Simulation summary

Compound; Space group; System; Functional; Remark; Result
tetragonal AgCu7; P4/mmm; (110)-oriented surface, 7.4 Å film; DFT-r2SCAN; -; calculated electronic band gap 0.00 eV
rhombohedral KLiTlSb; R3m; -; N12; doubtful: the gap is so narrow that the bands may be inverted; hole effective mass (harmonic mean over directions) 0.421 m_e
trigonal TiWP2; P-3m1; neutral Ti_i center, 36-atom cell; rVV10; -; DOS within ~0.4 eV of EF 0.485 states/eV per atom
tetragonal Sr2Pt4PdGa3; P-4m2; Si_Ga center (8-fold site), 1 in 12; r2SCAN+SOC; -; DOS within ~0.4 eV of EF 0.400 states/eV per atom
trigonal SrTa2O6 (strontium metatantalate); P-31m; (11-20)-oriented surface, 7.9 Å film; DFT-PBEsol; -; ionization potential (IP) 7.56 eV
monoclinic Na5GaGe2; P21/m; neutral Ga_Na center (12-fold site), 32-atom cell; DFT-PBEsol; -; DOS within ~0.4 eV of EF 0.185 states/eV per atom
KBaSb; F-43m; Te substituting for Sb, 1 in 8; DFT-r2SCAN; -; lattice parameter a 8.248 angstrom
InGa6Sb7; P1; neutral Ga vacancy (site 1 of 6), 28-atom cell, from the pure elements; DFT-PBEsol; doubtful; ΔEf 1.85 eV